We ran PBEsol on PdSe in P63/mmc and found that its D(E) averaged from about 0.2 eV below to about 0.2 eV above E_F is 0.471 states/eV per atom, its mean Fermi velocity ⟨v_F⟩ is 4.705 10⁵ m/s, its Drude ħω_p (rms average over x, y and z) is 5.082 eV, its basal-plane Drude plasma energy ħω_p is 4.445 eV, its c-axis unscreened plasma energy is 6.162 eV and its ρ_0λ averaged over transport directions is 12.22 10⁻¹⁶ Ω m². When rock salt lanthanum monotelluride in Fm-3m is calculated with PBEsol, the D(E) averaged from about 0.2 eV below to about 0.2 eV above E_F is 0.685 states/eV per atom, the mean Fermi velocity ⟨v_F⟩ is 6.468 10⁵ m/s, the Drude ħω_p (rms average over x, y and z) is 4.967 eV and the ρ_0λ averaged over transport directions is 13.69 10⁻¹⁶ Ω m². We ran PBEsol on TaHfC2 in P4/mmm (with the lattice vectors of TaNbC2) and found that its D(E) averaged from about 0.2 eV below to about 0.2 eV above E_F is 0.258 states/eV per atom, its mean Fermi velocity ⟨v_F⟩ is 8.130 10⁵ m/s, its Drude ħω_p (rms average over x, y and z) is 6.773 eV, its basal-plane Drude plasma energy ħω_p is 6.657 eV, its c-axis unscreened plasma energy is 6.998 eV and its ρ_0λ averaged over transport directions is 9.346 10⁻¹⁶ Ω m². We ran r²SCAN on LaAuGe in P63mc (remark: doubtful) and found that its D(E) averaged from about 0.2 eV below to about 0.2 eV above E_F is 0.195 states/eV per atom. We ran AM05 on Ta2RuPt in I4/mmm and found that its D(E) averaged from about 0.2 eV below to about 0.2 eV above E_F is 0.656 states/eV per atom and its mean Fermi velocity ⟨v_F⟩ is 5.740 10⁵ m/s. When K in Fm-3m is calculated with PBE, the D(E) averaged from about 0.2 eV below to about 0.2 eV above E_F is 0.649 states/eV per atom, the mean Fermi velocity ⟨v_F⟩ is 9.013 10⁵ m/s, the C11 is 4.28 GPa, the C12 is 8.08 GPa, the C44 is 5.00 GPa and the Drude ħω_p (rms average over x, y and z) is 4.739 eV. Experiment gives K (Im-3m) a plasma energy of 3.84 eV (300 K, extrapolated from infrared, Drude fit from infrared). We ran r2SCAN+SOC on A15 Mo3Ga in Pm-3n and found that its D(E) averaged from about 0.2 eV below to about 0.2 eV above E_F is 0.443 states/eV per atom. We ran PBEsol on TaNbN2 in P-6m2 (remark: doubtful) and found that its D(E) averaged from about 0.2 eV below to about 0.2 eV above E_F is 0.077 states/eV per atom. We ran PBE on NiSi2 in Fm-3m (at 4 GPa) and found that its D(E) averaged from about 0.2 eV below to about 0.2 eV above E_F is 0.293 states/eV per atom and its mean Fermi velocity ⟨v_F⟩ is 6.685 10⁵ m/s. We ran PBEsol on TiNbRu2 in P4/mmm and found that its D(E) averaged from about 0.2 eV below to about 0.2 eV above E_F is 0.756 states/eV per atom, its mean Fermi velocity ⟨v_F⟩ is 3.493 10⁵ m/s, its G_VRH is 90.74 GPa, its E_Hill is 242.3 GPa, its C11 is 380.5 GPa and its C12 is 155.3 GPa. When NbMo3 in Cmmm is calculated with r²SCAN, the D(E) averaged from about 0.2 eV below to about 0.2 eV above E_F is 0.459 states/eV per atom and the mean Fermi velocity ⟨v_F⟩ is 7.295 10⁵ m/s. We ran optB88-vdW on Li2CuAs in P63/mmc and found that its D(E) averaged from about 0.2 eV below to about 0.2 eV above E_F is 0.073 states/eV per atom.